Simulation summary

YCu4Al2 (101) surface (I4/mmm), 11.9 Å film; HISS (remark: doubtful); vacuum work function 4.71 eV
Sr2OTe (010) surface (Cmcm), 14.6 Å film; DFT (r2SCAN); EA 1.24 eV
GeO2 (Pna21), (100) surface, 5.2 Å film; TASK; calculated direct gap Eg,dir 5.429 eV [experiment: bulk GeO2 (rutile, P42/mnm): band gap = 4.6 eV]
Ti2InN MAX phase, barium on the titanium site, 1 in 16; hybrid DFT (HSE06); average DOS within approximately ±0.4 eV of the Fermi level 0.392 states/eV per atom
CdHg4SSe4 (010) surface (Imm2), 8.6 Å film; r²SCAN+D4; surface energy 0.29 J/m2
chalcopyrite zinc germanium arsenide, rhenium on the zinc site, 1 in 8; WC (remark: doubtful: it includes the strain energy of another functional's geometry); substitutional energy 2.81 eV
Al8C3N4 (R-3m), Se substituting for C (4-fold site), 1 in 12; DFT-LDA; average DOS within approximately ±0.4 eV of the Fermi level 0.057 states/eV per atom
Nb4InC2Bi (11-20) surface (P-6m2), 6.5 Å film; hybrid DFT (HSE06); average DOS within approximately ±0.2 eV of the Fermi level 0.475 states/eV per atom
ScAu5, (010) thin film, about 8 Å thick, with Ni for the outermost Au; DFT (PBEsol); average DOS within approximately ±0.2 eV of the Fermi level 0.924 states/eV per atom; spin polarization around the Fermi energy -19.77 %; maximum spin magnetic moment on a single atom 0.156 Bohr magnetons
Rh2NiInB (P4/mmm), neutral indium vacancy, 30-atom cell; TM; average DOS within approximately ±0.4 eV of the Fermi level 0.709 states/eV per atom
Ag2Cu4Al (11-20) surface (R3m), 6.8 Å film; DFT (r2SCAN); mean distance to the closest neighbouring atom 2.495 Å; slab thickness d between the centres of the outermost atoms 5.837 Å; minimum atomic pair distance r_min 2.371 Å
Mn3FeNi12 (Cmmm), neutral nickel vacancy (site 3 of 5), 32-atom cell; BEEF-vdW; average DOS within approximately ±0.4 eV of the Fermi level 0.943 states/eV per atom; spin polarization around the Fermi energy -15.12 %; total spin moment ms of the cell 39.17 Bohr magnetons; maximum spin magnetic moment on a single atom 3.444 Bohr magnetons
AlIn (Pmma); hybrid DFT (HSE06); calculated band-gap energy 0.00 eV
ZrRuCoGa (F-43m); HSE03; average DOS within approximately ±0.4 eV of the Fermi level 0.086 states/eV per atom
Co5CuGa4 (P4/mmm); PBEsol+DMFT; maximum dynamically screened moment of a d shell in the paramagnetic state 0.361 Bohr magnetons; max. instantaneous d moment 1.433 Bohr magnetons; quasiparticle mass renormalisation 1.611
La4SnSb2 (I-42d), neutral Sb vacancy, 28-atom cell, from the pure elements; optB88-vdW (remark: doubtful: it includes the strain energy of another functional's geometry); defect formation enthalpy ΔHf 3.80 eV
Sr4MgIn3 (R-3m); DFT (PBEsol); bulk modulus K 29 GPa
cadmium selenide (CdSe) (P4_2/mnm), (001) facet, 8.6 Å film; DFT-LDA; EA 4.38 eV [experiment: CdSe (hexagonal, P63mc): electron affinity = 4.95 eV]
spinel CdRh2O4, neutral antisite rhodium on the cadmium sublattice, 28-atom cell; vdW-DF-cx; total spin moment ms of the cell 3 Bohr magnetons; maximum spin magnetic moment on a single atom 1.825 Bohr magnetons
SrCa2Zn2Si2 (11-20) surface (R-3m), 4.2 Å film; r²SCAN+SOC; vacuum work function 2.92 eV
Rb2CaZn2Se3S (Cm); DFT-LDA; directionally averaged hole effective mass (harmonic mean) 0.665 m₀; excess enthalpy over a mechanical mixture of C2/m Rb2CaZn2Se4 and C2/m Rb2CaZn2S4 9.486 meV per atom
Ba2SrPd (Immm), cadmium on the palladium site, 11.1% Cd; optB88-vdW; average DOS within approximately ±0.4 eV of the Fermi level 0.781 states/eV per atom
Mn2FePdNi8 (Amm2); DFT (r2SCAN); unit-cell edge length a 3.551 Å; b lattice parameter 5.084 Å; c-axis lattice parameter 15.28 Å
dititanium carbide (Ti2C) (Fd-3m); DFT (r2SCAN); average DOS within approximately ±0.4 eV of the Fermi level 0.503 states/eV per atom
Zr10AlSn5 (C2/m), close pair; DFT (PBEsol); average DOS within approximately ±0.4 eV of the Fermi level 0.627 states/eV per atom; E_int of the pair (< 0 for attraction) -0.001 eV
SnGeO4 (001) surface (Pmmm), 9.8 Å film; BEEF-vdW; EA 5.91 eV
Sc5SiS4 (I4/m), (110) surface, 17.5 Å film; DFT (r2SCAN); average DOS within approximately ±0.2 eV of the Fermi level 0.444 states/eV per atom
MoRu4Al3 (I4/mmm), silver on the ruthenium site, 1 in 16; DFT (r2SCAN); average DOS within approximately ±0.4 eV of the Fermi level 0.274 states/eV per atom
Al5PAsSb3 (Imm2); DFT (PBEsol) (remark: without LO-TO splitting); highest Γ-point phonon frequency 385 cm-1
RhPdCuAl (F-43m), neutral antisite copper on the aluminum sublattice, 32-atom cell; DFT (r2SCAN); avg. 1NN radial relaxation around the defect (+ outward, − inward) 0.019 Å; maximum change in position of a host atom 0.028 Å
Mg2AuAg (P4/mmm), neutral Au vacancy, 32-atom cell; r²SCAN+D4; average DOS within approximately ±0.4 eV of the Fermi level 0.271 states/eV per atom
1T-tin diselenide, tellurium on the selenium site, 1 in 18; HSE06+D3(BJ) (remark: doubtful: it includes the strain energy of another functional's geometry); substitutional energy 0.60 eV